First-principles data

Compound & Symmetry & Case & experiment & Method & Remark & Surface energy γ [J/m^2] \\
\hline
rhombohedral VTaC2(10-10) surface & R-3m & 5.3 Å film & - & MACE-MPA-0 (machine-learned potential) & - & 2.81 \\
low cristobalite (silicon(IV) oxide) & - & (001) slab, 8.9 Å film & SiO2 (phase not stated): mean surface energy 0.287 J/m² & GGA-PBE & - & 1.88 \\
LiBSe2 & P3m1 & (11-20) surface, 7.0 Å film & - & PBE+D3(BJ) & doubtful: it includes the strain energy of another functional's geometry & -0.02 \\
2H delafossite copper(I) gallium oxide(10-10) surface & - & 5.1 Å film & - & DFT-LDA & - & 0.92 \\
fcc palladium(111) surface & - & 18.2 Å film & Pd (fcc, Fm-3m): mean surface energy 2.1 J/m² & MEAM (force field) & - & 1.43 \\
orthorhombic Ru5Pt(010) surface & Pmmn & 12.9 Å film & - & SevenNet-0 (machine-learned potential) & - & 2.83 \\
orthorhombic MoGeSi(001) surface & Cmcm & 4.6 Å film & - & r2SCAN meta-GGA & doubtful: it includes the strain energy of another functional's geometry & 1.95 \\
ilmenite-type ZnTiO3 & R-3 & (0001) surface, 18.4 Å film & - & GGA-PBEsol & - & 0.64 \\
orthorhombic InGaAsSb(010) surface & Pmm2 & 11.0 Å film & - & PET-OMAD-S (machine-learned potential) & - & 0.49 \\
zinc-blende CdTe & F-43m & (110) surface, 11.7 Å film & - & GGA-PBE & - & 0.21 \\
L10 PtFe(110) surface & P4/mmm & 9.5 Å film & - & SevenNet-0 (machine-learned potential) & - & 1.46 \\
rhombohedral elemental antimony(10-11) surface & R-3m & 10.8 Å film & - & PET-OMAD-S (machine-learned potential) & - & 0.33 \\
β-manganese(IV) oxide(001) surface & - & 7.1 Å film & - & CHGNet 0.3.0 (machine-learned potential) & not the ground state & 1.38 \\
tetragonal LiBGeO4(100) surface & I-4 & 4.5 Å film & - & GGA-PBEsol & - & 1.41 \\
bcc elemental chromium(001) surface & - & 9.8 Å film & Cr (bcc, Im-3m): mean surface energy 2.2 J/m² & MEAM (force field) & - & 2.36 \\
orthorhombic Fe3Co(010) surface & Immm & 7.9 Å film & - & PET-OMat-S (machine-learned potential) & - & 2.43 \\